Calculated properties

rev-vdW-DF2 run on SiO2(101) (α-cristobalite, 4.9 single silanols/nm²), band of the O-H stretch of weakly hydrogen-bonded OH bonded to Si (the highest in wavenumber of 3 such; one mode per cell) at the reacting site after the step Hf-O-H* + HfCl4 → Hf-O-HfCl3* + HCl (earlier: HfCl4 binds at O-H and loses Cl as HCl, then H2O replaces the grafted group's Cl with OH, releasing HCl (three times)), A_cell = 1.6 nm² (remark: not checked against measurements; the product may have lower forms) finished: absolute IR intensity A per cell (E-field perpendicular to the surface) = 9.0 km/mol